interstitial hydrogen near the SiO2/Si(001) heterointerface, d = 0.6 Å from interface 1 into a-SiO2, bonding: 2 Si (q = +1), 1 Si (q = -1)
functional: HISS
remark: one site in one model; shallow levels aren't counted; its depth differs with its charge
preferred charge state for a Fermi level at the Si valence-band edge: 1 e
thermodynamically stable charge state for EF at the Si CBM: -1 e

P_Si + H near the Si3N4/Si(001) interface, 1.2 angstroms inside the silicon from interface 1
functional: HSE06
remark: one site in one model; shallow levels aren't counted
preferred charge state for a Fermi level at the Si valence-band edge: 2 e
thermodynamically stable charge state for EF at the Si CBM: 0.00 e